Simulation summary

r2SCAN+rVV10 predicts that Al7Sb2Te8 (P1, triclinic) has a density of 4.36 g/cm³, an energy above competing phases of 28 meV/atom and a cohesive energy of 3.47 eV/atom. DFT-HSE06 gives HfTa2ON4 (Cmcm, orthorhombic) a volume of 13.3 Å³ per atom. DFT-r2SCAN gives the (11-21) surface plane of CaCu5-type ThCo5 a surface energy of 1.86 J/m². DFT-r2SCAN gives the (211) surface plane of NbMo7 intermetallic (P4/mmm, tetragonal) a surface energy of 3.31 J/m². HSEsol predicts that magnesium aluminum carbide (MgAl2C2) (P42/nmc, tetragonal) has an energy of formation of -0.07 eV per atom. DFT-r2SCAN predicts that RhAuZn intermetallic (P4/nmm, tetragonal) has a volume of 15.0 Å³ per atom. DFT-r2SCAN predicts that the (111) surface plane of Ca3Pd12Ag intermetallic (Im-3m, cubic) has a work function of 3.96 eV. DFT-PBEsol predicts that Zr30BeIn4Bi18N (P31m) has a shear modulus of 57 GPa and a Young's modulus of 145 GPa. DFT-HSE06 gives Sr4SmAsS4 (I4/m, tetragonal) (remark: 4f levels left out) a calculated band gap of 1.73 eV. DFT-r2SCAN gives tantalum vanadium carbide (Ta3V3C) (Fd-3m, cubic) a density of 11.79 g/cm³, an energy above competing phases of 22 meV/atom, a cohesive energy of 6.85 eV/atom and a states at Fermi level of 0.85 per eV per atom. DFT-HSE06 predicts that SrZrN2 (P4/nmm) has a calculated band gap of 2.31 eV. DFT-HSE06 gives Rb12Zn17GeS24 (C2) a calculated band gap with spin-orbit coupling of 2.90 eV. r2SCAN+U predicts that GeMoO4 (Cmmm) has a density of 6.19 g/cm³ and an energy above competing phases of 29 meV/atom. DFT-r2SCAN gives NiPd4Al (Cmmm) a volume of 13.9 Å³ per atom. DFT-r2SCAN gives Ba23HgSb8(BO3)8 (P3m1, trigonal) an energy of formation of -2.46 eV per atom. r2SCAN+rVV10 gives B2AsP (I-42d) a volume of 12.6 Å³ per atom.